* cleavage reaction N2H4(a) → 2 NH2(a) on the C6H6-covered Mo(110) facet (1.1 C6H6 per square nanometre), simulation cell of 1.75 nm² in the surface plane: RPBE//rev-vdW-DF2 (remark: any barrier to entering the layer is left out) energy of the transition state relative to the gas-phase reactant -0.27 eV
* *CH3CH2I → *C2H5 + *I on Ir(111) predosed with fluorine to 11.6 atoms nm⁻², simulation cell of 1.03 nm² in the surface plane: RPBE//rev-vdW-DF2 (remark: any barrier to entering the layer is left out) energy of the transition state relative to the gas-phase reactant -0.55 eV
* reaction SiH3CH3* → CH3* + SiH3* on Si-terminated MnP-type RhSi(011) (axes b < a < c) precovered with 8.8 CH3 per nm², simulation cell of 1.58 nm² in the surface plane: rev-vdW-DF2 (remark: this method missed its lab check on clean surfaces' barriers; the layer has a lower arrangement that the search missed; counts from the reactant's rearranged layer; the top may be too high, as its layer is in a higher form than the reactant's; the search may have missed a lower arrangement of the layer; only an estimate, as no saddle converged) energy of the transition state relative to the gas-phase reactant 3.11 eV
* reaction Rh(Me-amd)(CO)2* → Rh(CO)2* + Me-amd* on Rh(111) precovered with 23.5 B per nm², 1.57 nm² cell, Me-amd: N,N'-dimethylacetamidinate: rev-vdW-DF2 (remark: this method missed its lab check on clean surfaces' barriers; the layer has a lower arrangement that the search missed; the surface itself rearranges; the search may have missed a lower arrangement of the layer; DFT didn't follow the whole path) energy of the transition state relative to the gas-phase reactant -2.31 eV
* the reaction SiH4* → SiH3* + H* on Si-terminated NiSi2(111) precovered with 7.8 CO per nm², 1.15 nm² cell: optB88-vdW//rev-vdW-DF2 (remark: the same calculation in rev-vdW-DF2 missed its lab check on clean surfaces' barriers; the layer has a lower arrangement that the search missed; counts from the reactant's rearranged layer; the top may be too high, as its layer is in a higher form than the reactant's; the layer is metastable; only an estimate, as no saddle converged) energy of the transition state relative to the gas-phase reactant 0.28 eV
* SiH3Cl* → SiH2Cl* + H* on Ni-precovered Ni/Si-terminated NiSi(111) (7.8 Ni/nm²), simulation cell of 1.16 nm² in the surface plane: r²SCAN+rVV10//rev-vdW-DF2 (remark: the same calculation in rev-vdW-DF2 missed its lab check on clean surfaces' barriers; the saddle is mainly another motion than the bond's breaking) energy of the transition state relative to the gas-phase reactant -1.91 eV
* the reaction Al(CH3CH(CH2)CH3)3* → Al(CH3CH(CH2)CH3)2* + CH3CH(CH2)CH3* on Al/Ni-terminated NiAl(110) precovered with 1.8 CH3CH(CH2)CH3 per nm², 1.64 nm² cell: optB88-vdW//rev-vdW-DF2 (remark: the same calculation in rev-vdW-DF2 missed its lab check on clean surfaces' barriers) energy of the transition state relative to the gas-phase reactant -1.47 eV
* SiHCl3* → SiHCl2* + Cl* on CsCl-type RuSi(110), Ru/Si termination, 6.2 CO per nm² precoverage, simulation cell of 0.97 nm² in the surface plane: RPBE//rev-vdW-DF2 (remark: DFT didn't follow the whole path) energy of the transition state relative to the gas-phase reactant 2.58 eV
* Al(CH3)2Cl* dissociation into Al(CH3)2* and Cl* on Al-terminated Al3Ta(110) with 5.7 preadsorbed I atoms per nm², simulation cell of 1.4 nm² in the surface plane: r²SCAN+rVV10//rev-vdW-DF2 (remark: the same calculation in rev-vdW-DF2 missed its lab check on clean surfaces' barriers; the layer rearranges into a higher form than its reference, and a lower one may exist; any barrier to entering the layer is left out) energy of the transition state relative to the gas-phase reactant -0.39 eV
* (CH3)2NNH2(ads) → CH3N(CH2)NH2(ads) + H(ads) on Ru(0001) at a PhEt precoverage of 1.3 nm⁻², 1.59 nm² cell, PhEt: ethylbenzene: RPBE//rev-vdW-DF2 (remark: any barrier to entering the layer is left out) energy of the transition state relative to the gas-phase reactant 1.18 eV
* elementary step Ti(CH3)Cl3* → Ti(CH2)Cl3* + H* on C54-phase TiSi2(111) (Si termination) with H pre-adsorbed at 17.6 per nm², simulation cell of 1.36 nm² in the surface plane: optB88-vdW//rev-vdW-DF2 (remark: the same calculation in rev-vdW-DF2 missed its lab check on clean surfaces' barriers; the layer has a lower arrangement that the search missed; the surface itself rearranges; the layer rearranges into a higher form than its reference, and a lower one may exist; the search may have missed a lower arrangement of the layer; may include a further rebuilding of the surface) energy of the transition state relative to the gas-phase reactant 0.93 eV
* reaction Ru(acac)2(CO)2* → Ru(CH3C(O)CC(CH3)O)(acac)(CO)2* + H* on Al-terminated RuAl(100) precovered with 14.9 Al per nm², 1.61 nm² cell, acac: acetylacetonate: RPBE//rev-vdW-DF2 (remark: the layer is metastable) energy of the transition state relative to the gas-phase reactant 2.20 eV
* the reaction AlH(CH3)2* → Al(CH3)2* + H* on Al/Ir-terminated IrAl(110) precovered with 7.8 CH3 per nm², 1.02 nm² cell: r²SCAN+rVV10//rev-vdW-DF2 (remark: the same calculation in rev-vdW-DF2 missed its lab check on clean surfaces' barriers; the surface itself rearranges; the layer rearranges into a higher form than its reference, and a lower one may exist; any barrier to entering the layer is left out) energy of the transition state relative to the gas-phase reactant -0.21 eV
* decomposition of surface-bound SiH3Cl to surface-bound SiH3 and Cl on Si-terminated CoSi2(111) bearing an Cl precoverage of 9.9 per nm², simulation cell of 1.12 nm² in the surface plane: optB88-vdW//rev-vdW-DF2 (remark: the same calculation in rev-vdW-DF2 missed its lab check on clean surfaces' barriers; the layer has a lower arrangement that the search missed; the saddle has no imaginary mode on a rigid slab; the layer rearranges into a higher form than its reference, and a lower one may exist; may include a further rebuilding of the surface; DFT didn't follow the whole path) energy of the transition state relative to the gas-phase reactant 3.67 eV
* the reaction WOF4* → WF4* + O* on Si-terminated tetragonal WSi2(112) precovered with 5.6 I per nm², 1.24 nm² cell: optB88-vdW//rev-vdW-DF2 (remark: the same calculation in rev-vdW-DF2 missed its lab check on clean surfaces' barriers; the layer has a lower arrangement that the search missed; the surface itself rearranges; the layer rearranges into a higher form than its reference, and a lower one may exist; may include a further rebuilding of the surface; DFT didn't follow the whole path) energy of the transition state relative to the gas-phase reactant 1.94 eV
* NbF5* dissociation into NbF4* and F* on Si-terminated NbSi2(10-12) with 16.9 preadsorbed Nb atoms per nm², simulation cell of 1.53 nm² in the surface plane: r²SCAN+rVV10//rev-vdW-DF2 (remark: the same calculation in rev-vdW-DF2 missed its lab check on clean surfaces' barriers; the surface itself rearranges; the layer rearranges into a lower form than its reference; the layer is metastable; only an estimate, as no saddle converged) energy of the transition state relative to the gas-phase reactant -5.52 eV, energy of the transition state less that on the clean surface, both relative to the gas -4.53 eV
* dissociation of AlH(CH3)2* into Al(CH3)2* and H* on the Al-terminated θ-CuAl2(001) surface precovered with 9.6 Cl atoms/nm², simulation cell of 1.46 nm² in the surface plane: r²SCAN+rVV10//rev-vdW-DF2 (remark: the same calculation in rev-vdW-DF2 missed its lab check on clean surfaces' barriers; the layer has a lower arrangement that the search missed; the surface itself rearranges; the layer rearranges into a higher form than its reference, and a lower one may exist; may include a further rebuilding of the surface; any barrier to entering the layer is left out) energy of the transition state relative to the gas-phase reactant -1.11 eV
* SiH3N(CH3)2(ads) → SiH2N(CH3)2(ads) + H(ads) on Si-terminated TaSi2(10-12), CH3-precovered at 7.9 nm⁻², simulation cell of 1.53 nm² in the surface plane: rev-vdW-DF2 (remark: this method missed its lab check on clean surfaces' barriers; the layer has a lower arrangement that the search missed; the surface itself rearranges) energy of the transition state relative to the gas-phase reactant 0.35 eV
* reaction Mo(N(CH3)2)4* → Mo(CH3NCH2)(N(CH3)2)3* + H* on Si-terminated tetragonal MoSi2(112) precovered with 3.6 N(CH3)2 per nm², simulation cell of 1.65 nm² in the surface plane: RPBE//rev-vdW-DF2 energy of the transition state relative to the gas-phase reactant 2.30 eV